First-principles data

| crystal | system | method | remark | transition level above valence band of 4H-SiC (+2/+1) [eV] | transition level above valence band of 4H-SiC (+1/0) [eV] | transition level above valence band of 4H-SiC (0/-2) [eV] |
|---|---|---|---|---|---|---|
| a C vacancy near the interface of SiO2 on 4H-SiC(11-20) | 3.8 Å into the 4H-SiC from interface 1, at a site bonded to 4 Si | TASK | one site in one model; the same calculation in HSE06 missed its lab check | 1.30 | 1.46 | 2.51 |